[PBEsol] MnSi2(0 0 1) [I4/mmm, No. 139], 14.6 Å film: work function = 4.60 eV
[r2SCAN+D3(BJ)] ScSCl [Pmmn, No. 59], 2D sheet, 1 layer: ionization potential = 7.03 eV